Formula; Case; Theory; Remark; ¹¹⁵In nuclear quadrupole coupling constant (C_Q) [MHz]; Quadrupole asymmetry parameter η
amorphous indium-zinc oxide (2:1 In:Zn); "In atom (bonded to 6 O; 3.00 Å from the defect) at an O vacancy holding two H (charge 0; as two H on metals; the missing O was bonded to 4 In; nearest metals In at 1.9 Å, In at 2.1 Å, In at 2.4 Å, In at 2.6 Å and In at 3.4 Å)"; r²SCAN; "such values missed their lab check, which had only other elements; a learned potential made the glass"; 150; 0.84
amorphous mixed oxide of indium, gallium and zinc in the atomic proportions 3:1:1; "In atom (bonded to 6 O; 3.19 Å from the defect) at an O vacancy with one H 3.9 Å away (charge +1; as H on metal; the missing O was bonded to 1 In and 3 Zn; the metals nearest to the vacant site are Zn at 2.0 Å, Zn at 2.1 Å, Zn at 2.4 Å, In at 2.5 Å and In at 3.0 Å)"; r²SCAN; "such values missed their lab check, which had only other elements; a learned potential made the glass"; -330; 0.46